First-principles data

| Crystal | System | Method | Remark | Static permittivity perpendicular to c (at fixed strain) | Static permittivity along c (at fixed strain) |
|---|---|---|---|---|---|
| Mg-doped wurtzite GaN with 6.25% cation substitution and compensating N vacancies on 2.08% of N sites | stress-free, Ga<sub>45</sub>Mg<sub>3</sub>N<sub>47</sub> SQS supercell, one configuration | HSE06 | not checked against measurements | 9.19 | 10.32 |
| Zn and Hf co-doped wurtzite AlN (8.33% and 8.33% of cation sites, respectively) | (0001) film, +1% epitaxial strain, one Al<sub>40</sub>Zn<sub>4</sub>Hf<sub>4</sub>N<sub>48</sub> SQS supercell | r²SCAN | not checked against measurements | 8.75 | 11.69 |
| Sr and Sn co-doped wurtzite AlN (8.33% and 8.33% of cation sites, respectively) | stress-free, Al<sub>40</sub>Sr<sub>4</sub>Sn<sub>4</sub>N<sub>48</sub> SQS supercell, one configuration | LDA | - | 9.28 | 11.42 |
| Gd-doped wurtzite Ga<sub>0.75</sub>Sc<sub>0.25</sub>N with Gd on 12.5% of cation sites | stress-free, Ga<sub>30</sub>Sc<sub>12</sub>Gd<sub>6</sub>N<sub>48</sub> SQS supercell, one configuration | r²SCAN | not checked against measurements | 11.37 | 15.10 |
| Y-doped wurtzite GaN with Y on 16.7% of cation sites | (0001) film, +3% epitaxial strain, one Ga<sub>40</sub>Y<sub>8</sub>N<sub>48</sub> SQS supercell | r²SCAN | not checked against measurements | 11.75 | 13.75 |
| wurtzite AlN with Zn on 16.7% of the cation sites and Zr on 16.7% of the cation sites | stress-free, one quasi-random Al32Zn8Zr8N48 cell | HSE06 | - | 9.87 | 13.75 |
| Lu-doped wurtzite GaN with Lu on 16.7% of cation sites | stress-free, Ga<sub>40</sub>Lu<sub>8</sub>N<sub>48</sub> SQS supercell, one configuration | r2SCAN+rVV10 | not checked against measurements | 10.06 | 11.68 |
| wurtzite AlN with Hf on 6.25% of the cation sites and compensating vacancies on 2.08% of the cation sites | (0001) film at +2% biaxial strain, one quasi-random Al44Hf3N48 cell | r2SCAN+rVV10 | not checked against measurements | 8.56 | 10.62 |